Calculated properties

According to r2SCAN+rVV10, amorphous Hf91Zr9 oxide (remark: a learned potential made the glass) has a gravimetric density of 9.091 g cm⁻³, an elastic modulus (E) of 147 GPa, a cation coordination number (mean) of 6.38, a bond length averaged over all bonds of 2.103 angstrom and a formation energy E_f of -3.72 eV/atom. According to r2SCAN+rVV10, amorphous La0.62Hf0.38OxNy (N/(N+O) = 0.35) (remark: a learned potential made the glass) has a gravimetric density of 7.253 g cm⁻³, an elastic modulus (E) of 92.1 GPa, a cation coordination number (mean) of 5.76, a bond length averaged over all bonds of 2.346 angstrom and a formation energy E_f of -2.94 eV/atom. According to r2SCAN with HSE06's shift, amorphous Nb0.17Te0.83O2.085 (remark: a learned potential made the glass) has a theoretical Eg (Tauc) of 3.48 eV and an index of refraction at 633 nm of 2.205. At the r2SCAN+rVV10 level, amorphous Si–N (70 at.% Si and 30 at.% N, 2.607 g/cc) (remark: a learned potential made the glass) shows an elastic modulus (E) of 158 GPa, an average coordination number of 3.69, a bond length averaged over all bonds of 2.067 angstrom, a formation energy E_f of -0.374 eV/atom and a pressure of -0.53 GPa. According to DFT-r2SCAN, amorphous Hf0.6Al0.16Zr0.16La0.08O1.88 (remark: a learned potential made the glass) has a static dielectric constant ε0 of 19.6. At the r2SCAN with HSE06's shift level, amorphous As37Ge13Sb8Te42 (remark: a learned potential made the glass) shows an index of refraction at 1550 nm of 4.595. According to r2SCAN with HSE06's shift, amorphous Al0.81Y0.19OxNy (N/(N+O) = 0.21) (remark: a learned potential made the glass) has a theoretical Eg (Tauc) of 4.74 eV and an index of refraction at 633 nm of 1.844. At the r2SCAN+rVV10 level, amorphous Ge19Se76Te5 (remark: a learned potential made the glass) shows a gravimetric density of 4.251 g cm⁻³, an elastic modulus (E) of 13.2 GPa, an average coordination number of 2.39, a bond length averaged over all bonds of 2.392 angstrom and a formation energy E_f of -0.0858 eV/atom. According to DFT-r2SCAN, amorphous As17Ge40Se43 (remark: a learned potential made the glass) has a static dielectric constant ε0 of 17.4. According to r2SCAN+rVV10, amorphous Si0.5Mg0.45B0.05OxNy (N/(N+O) = 0.44) (remark: a learned potential made the glass) has a bond length averaged over all bonds of 1.876 angstrom and a formation energy E_f of -2.11 eV/atom. According to r2SCAN+rVV10, amorphous N0.54Si0.46 (2.934 g/cc) (remark: a learned potential made the glass) has an elastic modulus (E) of 255 GPa, a bond length averaged over all bonds of 1.795 angstrom, a formation energy E_f of -0.973 eV/atom and a pressure of -5.9 GPa. At the DFT-r2SCAN level, a-SiLaMgOx (Si:La:Mg = 79:15:6) (remark: a learned potential made the glass) shows an energy of formation of -3.023 eV/atom. At the r2SCAN+rVV10 level, amorphous Si0.79Zr0.21O2 (remark: a learned potential made the glass) shows a gravimetric density of 2.739 g cm⁻³, an elastic modulus (E) of 69.1 GPa, a cation coordination number (mean) of 4.29, a bond length averaged over all bonds of 1.730 angstrom and a formation energy E_f of -3.09 eV/atom. At the r2SCAN+rVV10 level, amorphous Si0.49B0.37Al0.14OxNy (N/(N+O) = 0.48) (remark: a learned potential made the glass) shows a gravimetric density of 2.529 g cm⁻³, an elastic modulus (E) of 124 GPa, a cation coordination number (mean) of 3.61, a bond length averaged over all bonds of 1.629 angstrom and a formation energy E_f of -1.87 eV/atom. At the DFT-r2SCAN level, amorphous As50Ge10Se40 (remark: a learned potential made the glass) shows a static dielectric constant ε0 of 11.8. According to r2SCAN+rVV10, amorphous La0.62Si0.38OxNy (N/(N+O) = 0.46) (remark: a learned potential made the glass) has a gravimetric density of 5.392 g cm⁻³, an elastic modulus (E) of 88.1 GPa, a cation coordination number (mean) of 5.68, a bond length averaged over all bonds of 2.326 angstrom and a formation energy E_f of -2.54 eV/atom. At the DFT-r2SCAN level, amorphous Si0.9Sr0.1OxNy (N/(N+O) = 0.27) (remark: a learned potential made the glass) shows an energy of formation of -2.364 eV/atom. According to DFT-r2SCAN, amorphous Hf0.51Al0.34Si0.15O1.83 (remark: a learned potential made the glass) has a static dielectric constant ε0 of 12.5. According to DFT-r2SCAN, amorphous Co59B21Ta20 (remark: a learned potential made the glass) has a gravimetric density of 11.07 g cm⁻³, an average coordination number of 11.9, a bond length averaged over all bonds of 2.490 angstrom and a formation energy E_f of -0.0735 eV/atom. At the r2SCAN+rVV10 level, amorphous Si68Al26B6 oxynitride with 45% N (remark: a learned potential made the glass) shows a gravimetric density of 2.758 g cm⁻³, an elastic modulus (E) of 152 GPa, a cation coordination number (mean) of 4.00, a bond length averaged over all bonds of 1.720 angstrom and a formation energy E_f of -2.05 eV/atom. According to a learned potential, amorphous Ge14S34.2Sb25Se26.8 has a specific mass of 4.091 g cm⁻³, a number of atoms per unit volume of 33.86 atoms/nm³ and an average coordination number of 2.597. According to r2SCAN with HSE06's shift, amorphous Si0.59Mg0.41OxNy (N/(N+O) = 0.42) (remark: a learned potential made the glass) has a theoretical Eg (Tauc) of 4.78 eV and an index of refraction at 633 nm of 1.773. According to DFT-r2SCAN, amorphous Ta0.68Hf0.22Sc0.1O2.29 (remark: a learned potential made the glass) has a static dielectric constant ε0 of 20.3. According to r2SCAN+rVV10, amorphous In11Te89 (remark: a learned potential made the glass) has a gravimetric density of 5.726 g cm⁻³, an elastic modulus (E) of 19.6 GPa, an average coordination number of 2.62, a bond length averaged over all bonds of 2.866 angstrom and a formation energy E_f of 0.00821 eV/atom. At the DFT-r2SCAN level, amorphous La45Ge23Nb20Ti12 oxide (remark: a learned potential made the glass) shows a static dielectric constant ε0 of 21.5. According to r2SCAN with HSE06's shift, amorphous Ge31Te69 (remark: a learned potential made the glass) has an index of refraction at 1550 nm of 4.547. According to r2SCAN with HSE06's shift, amorphous Ga0.62Zn0.38O1.31 (remark: a learned potential made the glass) has an index of refraction at 633 nm of 1.910. At the r2SCAN+rVV10 level, amorphous Ge38Se62 (remark: a learned potential made the glass) shows a gravimetric density of 4.409 g cm⁻³, an elastic modulus (E) of 21.8 GPa, an average coordination number of 2.71, a bond length averaged over all bonds of 2.398 angstrom and a formation energy E_f of -0.187 eV/atom. At the r2SCAN with HSE06's shift level, amorphous As45Si20Te35 (remark: a learned potential made the glass; this method failed a lab check: Tauc gap, between like materials) shows a theoretical Eg (Tauc) of 0.945 eV. At the r2SCAN+rVV10 level, amorphous Ge42Sb25Se8Te25 (remark: a learned potential made the glass) shows a gravimetric density of 5.634 g cm⁻³, an elastic modulus (E) of 36.9 GPa, an average coordination number of 3.19, a bond length averaged over all bonds of 2.674 angstrom and a formation energy E_f of 0.0696 eV/atom. At the r2SCAN+rVV10 level, amorphous Hf0.45Ti0.24La0.23Al0.08O1.845 (remark: a learned potential made the glass) shows a gravimetric density of 7.151 g cm⁻³, an elastic modulus (E) of 117 GPa, a cation coordination number (mean) of 6.39, a bond length averaged over all bonds of 2.169 angstrom and a formation energy E_f of -3.63 eV/atom. According to r2SCAN with HSE06's shift, amorphous As5S85Se10 (remark: a learned potential made the glass) has an index of refraction at 1550 nm of 2.129.